Q: What does DFT-r2SCAN give for cubic TiAl3?
A: The directionally averaged linear thermal expansion coefficient αL at 1000 K is 12.7 ×10⁻⁶ K⁻¹ and the directionally averaged linear thermal expansion coefficient αL at 1300 K is 12.9 ×10⁻⁶ K⁻¹.

Task: estimate the DFT-r2SCAN result for hexagonal TaRu7 (P-6m2, #187).
Answer: directionally averaged linear thermal expansion coefficient αL at 100 K 4.1 ×10⁻⁶ K⁻¹, directionally averaged linear thermal expansion coefficient αL at 200 K 6.1 ×10⁻⁶ K⁻¹, directionally averaged linear thermal expansion coefficient αL at room temperature 6.6 ×10⁻⁶ K⁻¹, directionally averaged linear thermal expansion coefficient αL at 400 K 6.8 ×10⁻⁶ K⁻¹, directionally averaged linear thermal expansion coefficient αL at 500 K 7.0 ×10⁻⁶ K⁻¹ and directionally averaged linear thermal expansion coefficient αL at 700 K 7.1 ×10⁻⁶ K⁻¹

Task: estimate the DFT-r2SCAN result for orthorhombic CaAg2 (Imma, #74).
Answer: directionally averaged linear thermal expansion coefficient αL at 100 K 14.3 ×10⁻⁶ K⁻¹, directionally averaged linear thermal expansion coefficient αL at 200 K 17.3 ×10⁻⁶ K⁻¹, directionally averaged linear thermal expansion coefficient αL at room temperature 18.0 ×10⁻⁶ K⁻¹, directionally averaged linear thermal expansion coefficient αL at 400 K 18.3 ×10⁻⁶ K⁻¹, directionally averaged linear thermal expansion coefficient αL at 500 K 18.4 ×10⁻⁶ K⁻¹ and directionally averaged linear thermal expansion coefficient αL at 700 K 18.6 ×10⁻⁶ K⁻¹

Task: estimate the DFT-r2SCAN result for NiPt3Si4 (P21/m).
Answer: directionally averaged linear thermal expansion coefficient αL at 100 K 5.7 ×10⁻⁶ K⁻¹, directionally averaged linear thermal expansion coefficient αL at 200 K 8.5 ×10⁻⁶ K⁻¹, directionally averaged linear thermal expansion coefficient αL at room temperature 9.5 ×10⁻⁶ K⁻¹, directionally averaged linear thermal expansion coefficient αL at 400 K 9.9 ×10⁻⁶ K⁻¹, directionally averaged linear thermal expansion coefficient αL at 500 K 10.1 ×10⁻⁶ K⁻¹ and directionally averaged linear thermal expansion coefficient αL at 700 K 10.3 ×10⁻⁶ K⁻¹

Q: What does DFT-r2SCAN give for Co2MnGe (Fm-3m)?
A: The directionally averaged linear thermal expansion coefficient αL at 100 K is 5.0 ×10⁻⁶ K⁻¹, the directionally averaged linear thermal expansion coefficient αL at 200 K is 8.7 ×10⁻⁶ K⁻¹, the directionally averaged linear thermal expansion coefficient αL at room temperature is 9.8 ×10⁻⁶ K⁻¹, the directionally averaged linear thermal expansion coefficient αL at 400 K is 10.3 ×10⁻⁶ K⁻¹, the directionally averaged linear thermal expansion coefficient αL at 500 K is 10.5 ×10⁻⁶ K⁻¹ and the directionally averaged linear thermal expansion coefficient αL at 700 K is 10.8 ×10⁻⁶ K⁻¹.

Q: What does r2SCAN+rVV10 give for Cd2TeSe (P-4m2)?
A: The directionally averaged linear thermal expansion coefficient αL at 100 K is 1.3 ×10⁻⁶ K⁻¹, the directionally averaged linear thermal expansion coefficient αL at 200 K is 3.4 ×10⁻⁶ K⁻¹, the directionally averaged linear thermal expansion coefficient αL at room temperature is 3.9 ×10⁻⁶ K⁻¹, the directionally averaged linear thermal expansion coefficient αL at 400 K is 4.1 ×10⁻⁶ K⁻¹, the directionally averaged linear thermal expansion coefficient αL at 500 K is 4.2 ×10⁻⁶ K⁻¹ and the directionally averaged linear thermal expansion coefficient αL at 700 K is 4.3 ×10⁻⁶ K⁻¹.

Task: estimate the DFT-r2SCAN result for monoclinic PbTi3O7 (P2_1/m, #11).
Answer: directionally averaged linear thermal expansion coefficient αL at 100 K 4.7 ×10⁻⁶ K⁻¹, directionally averaged linear thermal expansion coefficient αL at 200 K 7.7 ×10⁻⁶ K⁻¹, directionally averaged linear thermal expansion coefficient αL at room temperature 9.1 ×10⁻⁶ K⁻¹, directionally averaged linear thermal expansion coefficient αL at 400 K 9.9 ×10⁻⁶ K⁻¹, directionally averaged linear thermal expansion coefficient αL at 500 K 10.3 ×10⁻⁶ K⁻¹ and directionally averaged linear thermal expansion coefficient αL at 700 K 10.7 ×10⁻⁶ K⁻¹

Q: What does DFT-r2SCAN give for nickelphosphide (Ni3P)?
A: The directionally averaged linear thermal expansion coefficient αL at 100 K is 6.5 ×10⁻⁶ K⁻¹, the directionally averaged linear thermal expansion coefficient αL at 200 K is 10.5 ×10⁻⁶ K⁻¹, the directionally averaged linear thermal expansion coefficient αL at room temperature is 11.8 ×10⁻⁶ K⁻¹, the directionally averaged linear thermal expansion coefficient αL at 400 K is 12.4 ×10⁻⁶ K⁻¹, the directionally averaged linear thermal expansion coefficient αL at 500 K is 12.7 ×10⁻⁶ K⁻¹ and the directionally averaged linear thermal expansion coefficient αL at 700 K is 13.0 ×10⁻⁶ K⁻¹.
When it is measured, the linear thermal expansion coefficient is 12.65 10⁻⁶/K (300 to 1073 K).